DFT results

PBEsol predicts that Sn at the [1-10]-tilt Σ3 (111) symmetric grain boundary in bcc Mo (solute coverage 1.45 atoms/nm²) (remark: the same calculation in r2SCAN missed its lab check) has a segregation energy at the most favorable segregation site, referenced to the lowest-energy bulk Mo site (negative means segregation is favorable) of -0.99 eV.